Computed values

Q: What does MACE-MPA-0 (machine-learned potential) give for an InSn(110) slab (space group No. 123) (7.0 Å slab)?
A: The specific surface energy is 0.35 J/m2.

Q: What does MACE-MPA-0 (machine-learned potential) give for the (100) surface of PdNi5 (space group C2/m) (7.5 Å film)?
A: The specific surface energy is 2.47 J/m2.

Q: What does r²SCAN give for an AlTh₂(101) slab (space group No. 140) (4.5 Å slab)?
A: The specific surface energy is 1.30 J/m2.

Q: What does revPBE+D3(BJ) give for a BeS₂SeZn₂(010) slab (space group No. 44) (16.7 Å slab) (remark: doubtful: it includes the strain energy of another functional's geometry)?
A: The specific surface energy is 0.83 J/m2.

Q: What does PBE give for an InP(110) slab (8.4 Å slab)?
A: The specific surface energy is 0.58 J/m2.
Experiment gives the (110) surface of InP (F-43m) a surface energy of 0.86 J/m² (single crystal, (110) face, indentation bend fracture).

Task: estimate the PET-OMat-S (machine-learned potential) result for an Al₂Ni₃Sb₂(010) slab (space group No. 8) (9.8 Å slab).
Answer: specific surface energy 1.11 J/m2

Q: What does vdW-DF2 give for a CdMnTe₂(112̄0) slab (space group No. 160) (6.9 Å slab) (remark: not the ground state; doubtful: it includes the strain energy of another functional's geometry)?
A: The specific surface energy is 0.39 J/m2.

Task: estimate the PBE result for a beta1-NiZn(110) slab (space group No. 123) (9.4 Å slab) (remark: doubtful: it includes the strain energy of another functional's geometry).
Answer: specific surface energy 1.56 J/m2

Task: estimate the PBEsol result for the (001) surface of MnP-type NiSi (space group Pnma) (5.5 Å film).
Answer: specific surface energy 2.15 J/m2

Q: What does SevenNet-l3i5 (machine-learned potential) give for a Cu₂PdPt(010) slab (space group No. 12) (8.2 Å slab)?
A: The specific surface energy is 1.59 J/m2.

Task: estimate the PET-OMat-S (machine-learned potential) result for a chalcopyrite GeP₂Zn(110) slab (space group No. 122) (7.8 Å slab).
Answer: specific surface energy 0.74 J/m2

Task: estimate the PET-MAD-S 1.6 (machine-learned potential) result for an As₂Ga₃N(112̄0) slab (space group No. 156) (3.7 Å slab).
Answer: specific surface energy 0.23 J/m2

Q: What does r²SCAN give for an Al₂As₂GaP(112̄0) slab (space group No. 156) (5.9 Å slab)?
A: The specific surface energy is 0.91 J/m2.

Q: What does PBE give for an AlAs₃GaIn(010) slab (space group No. 44) (10.4 Å slab)?
A: The specific surface energy is 0.56 J/m2.

Task: estimate the PBEsol result for the (11-20) surface of MgCdZn2S4 (space group R3m) (9.8 Å film).
Answer: specific surface energy 0.45 J/m2

Task: estimate the EAM (force field) result for a Fe₃Ni₂Pt(100) slab (space group No. 65) (5.5 Å slab).
Answer: specific surface energy 2.10 J/m2

Q: What does PET-MAD-S 1.6 (machine-learned potential) give for an Al₂AuCu(001) slab (space group No. 11) (6.3 Å slab)?
A: The specific surface energy is 1.42 J/m2.

Q: What does revPBE give for an AgAl₆(112̄0) slab (space group No. 148) (3.8 Å slab) (remark: doubtful: it includes the strain energy of another functional's geometry)?
A: The specific surface energy is 0.76 J/m2.

Task: estimate the vdW-DF2 result for a FeSi-type OsSi(001) slab (9.6 Å slab) (remark: doubtful: it includes the strain energy of another functional's geometry).
Answer: specific surface energy 2.16 J/m2

Task: estimate the LDA result for an AlN₂Sc(110) slab (space group No. 123) (4.3 Å slab) (remark: doubtful: it includes the strain energy of another functional's geometry).
Answer: specific surface energy 1.56 J/m2

Q: What does r²SCAN give for a HfPtSi₂(010) slab (space group No. 26) (6.8 Å slab) (remark: doubtful: it includes the strain energy of another functional's geometry)?
A: The specific surface energy is 2.63 J/m2.

Q: What does rev-vdW-DF2 give for the (010) surface of TiMoAl6 (space group C2/m) (3.8 Å film) (remark: doubtful: it includes the strain energy of another functional's geometry)?
A: The specific surface energy is 2.02 J/m2.

Task: estimate the MACE-MPA-0 (machine-learned potential) result for the (10-10) surface of CoGe2 (space group P-3m1) (13.1 Å film).
Answer: specific surface energy 0.40 J/m2

Task: estimate the revPBE result for a MgO(110) slab (8.9 Å slab) (remark: doubtful: it includes the strain energy of another functional's geometry).
Answer: specific surface energy 2.00 J/m2
Experimentally, MgO (Fm-3m) has a surface energy of 1.2 J/m² (experimental).